Computed values

Mo2 Ta3 W3 in Immm, -1.2% uniaxial strain parallel to [001] by HISS -> DOS near EF (about ±0.2 eV) 0.423 states/eV per atom, total energy per atom referenced to zero strain 2.422 meV atom⁻¹, σ (uniaxial, tension positive) -3.862 GPa
V3RhPt4 in Amm2, at 12 GPa by OFR2 -> DOS near EF (about ±0.2 eV) 0.972 states/eV per atom